DFT results

Compound  Space group  Case  Theory  Remark  Result
GaN(10-10), with one F on each top Ga and one H on each top N  -  etch step *GaF + *NH + HF(g) → *GaF-F + *NH-H (HF splitting its H-F bond over GaF and NH), 0.99 nm² cell  HSE06-D3(BJ)//r2SCAN+rVV10  -  calculated pre-reaction bandgap of the thin slab with surface states 3.85 eV; E_HOMO (slab, before reaction, vs. vacuum) -8.71 eV; position of the slab's lowest empty level prior to reaction, with the vacuum level set to zero -4.86 eV; calculated electronic band gap of the thin slab in the transition structure, with surface states included 3.86 eV; calculated thin-slab energy gap with the products still on the surface, taking surface states into account 3.86 eV
freestanding HfO2 membrane with (001) faces and 6 cation layers, derived from the tetragonal P42/nmc polymorph  -  indexed on a 3.6 × 3.6 × 5.2 Å cell, with 2 NH3 taken up on each face per 25 Å² cell  r2SCAN+rVV10  not checked against measurements; the bare film is only metastable; it may have no barrier to the lower form; sensitive to the arrangement of H; only metastable  IE shift vs. bare film (from bulk E_v, avg. of both faces) -3.68 eV
wurtzite AlN  P63mc  Pt on Al's site, charge 0, spin 3/2, about C3v symmetry, nucleus: Al with 4 N at 1.89 to 1.91 Å, 5.02 Å from the atom with the most spin  hybrid DFT (HSE06)  the isotropic part lacks core polarization  ²⁷Al isotropic hyperfine coupling constant 2.56 MHz; b(²⁷Al) = (A_∥ − A_iso)/2 0.43 MHz
Ge atom occupying an Ta site in amorphous Ni50Ta50  -  mean over sites  PBEsol on r2SCAN geometries  not checked against measurements; a learned potential made the glass; only 2 sites gave a value  substitution energy relative to bulk Ge and bulk Ta -0.72 eV
Hf(NEtMe)4 adsorbed on hydroxylated rutile SnO2(110), with 4.7 terminal OH and 4.7 bridging OH per nm²  -  coverage 0.58 per nm², reacted: HfC12H33N4 (with H from the surface, on O)  RPBE-D3//r2SCAN+rVV10  not checked against measurements; depends on the slab's thickness; other products may be lower  reactive adsorption energy relative to the gas-phase molecule (negative = exothermic) -2.04 eV
Al,F-codoped monoclinic Hf0.5Zr0.5O2 (P21/c) with Al on 6.25% of cation sites and F on 3.12% of anion sites  -  stress-free, one quasi-random Hf15Zr15Al2O62F2 cell  r2SCAN+rVV10  not checked against measurements  VRH bulk modulus 206 GPa; shear modulus (Voigt–Reuss–Hill average) 89 GPa
Cl on O's site in amorphous In-Ga-Zn oxide (In:Ga:Zn = 4:2:3)  -  -  DD-PBE0  a learned potential made the glass; not checked against measurements; some of its traps are shallow in r2SCAN, and may ionise in a larger cell  spread (1σ) of the +1/-1 defect transition level over sites 0.12 eV
an O vacancy with added F near the interface of amorphous La2O3 on amorphous SiO2  -  2.4 Å into the amorphous La2O3 from interface 1  hybrid DFT (HSE06)  one site in one model; the glass itself may hold the carrier; this method missed its lab check  (+1/0) charge transition level above the a-La2O3 VBM 4.13 eV